Simulation summary

Task: estimate the LDA result for the (11-20) surface of Zr2CN in R-3m, rhombohedral (9.8 Å thick film) (remark: doubtful: it includes the strain energy of another functional's geometry).
Answer: surface energy 3.38 J/m2

Task: estimate the PBE result for v_N^× (site 2 of 3) in Sc4AlN5 in R-3m, rhombohedral (supercell of 40 atoms).
Answer: theoretical max. energy gap near EF 0.239 eV and theoretical E_gap (HOMO-LUMO) 0.000 eV

Task: estimate the PBE result for a neutral Si vacancy in stishovite (SiO2) in P42/mnm (24-atom cell, O-rich) (remark: doubtful).
Answer: formation energy E_f 5.56 eV

Q: What does PBE+D3(BJ) give for a sheet of Mg4H2O5 in P-3m1 (2 layers)?
A: The harmonic mean of the directional hole effective masses is 0.768 m_0.